First-principles data

PET-OMat-S (machine-learned potential) run on MnAg2Ga (P4/mmm) finished: stiffness matrix element C44 = 36.57 GPa, max. Γ phonon freq. (computed cell) = 179.9 cm-1, Poisson's ratio νH in the Hill approximation = 0.366